Within PBEsol, Cs5Hg19 in I4/m is found to have a heat of formation of -0.23 eV/atom.